Simulation summary

* Sr2MgAl2In in Cm: MACE-MPA-0 (machine-learned potential) energy of formation -0.3 eV per atom
* rhombohedral InAl₄N₂As₃ in No. 160: revTPSS (remark: doubtful: it includes the strain energy of another functional's geometry) energy of formation -0.2 eV per atom